Task: estimate the HSE06 result for ScTa5Nb10C8 in Pm (close pair) (remark: doubtful: it includes the strain energy of another functional's geometry).
Answer: pair interaction energy (negative = attractive) 0.203 eV

Task: estimate the r2SCAN+rVV10 result for Bi6O3GeS5 in Cm (close pair) (remark: doubtful: a label or description may not fit the structure that was computed).
Answer: pair interaction energy (negative = attractive) -1.227 eV

Q: What does r2SCAN give for Ta7GeCo4 in Cm (middle pair)?
A: The pair interaction energy (negative = attractive) is -0.268 eV.

Q: What does PBEsol give for Sr4Mg2In6Al7Cd in C2 (close pair) (remark: doubtful)?
A: The pair interaction energy (negative = attractive) is 0.063 eV.

Q: What does HISS give for Mg25Mn2Se27 in Imm2 (close pair) (remark: doubtful: it includes the strain energy of another functional's geometry)?
A: The pair interaction energy (negative = attractive) is 0.006 eV.

Q: What does PET-OMAD-S (machine-learned potential) give for Ta8NiB6 in Amm2 (middle pair)?
A: The pair interaction energy (negative = attractive) is -0.906 eV.

Q: What does HSE06 give for Hf7NbRh2Zn2 in Cm (close pair) (remark: doubtful: it includes the strain energy of another functional's geometry)?
A: The pair interaction energy (negative = attractive) is -0.140 eV.

Q: What does SevenNet-0 (machine-learned potential) give for Ta5MoIr6 in Cm (middle pair)?
A: The pair interaction energy (negative = attractive) is -0.173 eV.

Task: estimate the PBEsol result for Ga9Al16Pb2P18As9 in Imm2 (middle pair) (remark: doubtful: the cell, or its vacuum, may be too small for this result).
Answer: pair interaction energy (negative = attractive) -0.126 eV

Task: estimate the r2SCAN+D3(BJ)-ATM result for Cd4Zn4SeO7 in Cm (close pair) (remark: doubtful: it includes the strain energy of another functional's geometry).
Answer: pair interaction energy (negative = attractive) -0.822 eV

Task: estimate the PET-OMat-S (machine-learned potential) result for Y7PbN8 in P4/mmm (far pair).
Answer: pair interaction energy (negative = attractive) -0.297 eV

Q: What does HSE06 give for InAg8Te6 in P1 (close pair) (remark: doubtful: it includes the strain energy of another functional's geometry)?
A: The pair interaction energy (negative = attractive) is -0.475 eV.

Task: estimate the r2SCAN+D3(BJ)-ATM+SOC result for InGa7AsP7 in Pmm2 (close pair) (remark: doubtful: it includes the strain energy of another functional's geometry).
Answer: pair interaction energy (negative = attractive) -0.001 eV

Q: What does r2SCAN+SOC give for CuMo7N8 in P3m1 (close pair) (remark: doubtful: it includes the strain energy of another functional's geometry)?
A: The pair interaction energy (negative = attractive) is -0.386 eV.

Task: estimate the HSE06 result for Sr3Hf3HO8 in I4/mcm (middle pair) (remark: doubtful: it includes the strain energy of another functional's geometry).
Answer: pair interaction energy (negative = attractive) -0.549 eV

Task: estimate the r2SCAN result for Mo6S7Br in P1 (middle pair).
Answer: pair interaction energy (negative = attractive) 0.578 eV

Q: What does r2SCAN+SOC give for Ag9Ga2Sn16 in I4mm (middle pair) (remark: doubtful: it includes the strain energy of another functional's geometry)?
A: The pair interaction energy (negative = attractive) is 0.014 eV.

Q: What does SevenNet-l3i5+D3(BJ) (machine-learned potential) give for NiSb7Te6 in P1 (middle pair) (remark: doubtful)?
A: The pair interaction energy (negative = attractive) is -0.323 eV.

Task: estimate the PBEsol result for Y3CuSnSeS6 in P63 (far pair).
Answer: pair interaction energy (negative = attractive) -0.049 eV

Task: estimate the r2SCAN result for Cd5HgSbSe5 in R3 (close pair).
Answer: pair interaction energy (negative = attractive) -0.816 eV

Q: What does HISS give for Mg4Ag4Zn7Ga in Immm (middle pair) (remark: doubtful: it includes the strain energy of another functional's geometry)?
A: The pair interaction energy (negative = attractive) is 0.028 eV.

Q: What does rVV10 give for Cd2Sn4Zn2O7N in P1 (close pair) (remark: doubtful: the reference from which the result counts may be unsound)?
A: The pair interaction energy (negative = attractive) is 0.094 eV.

Task: estimate the HSE06 result for Hf3Zr13W2P18 in C2 (close pair) (remark: doubtful: it includes the strain energy of another functional's geometry).
Answer: pair interaction energy (negative = attractive) -0.150 eV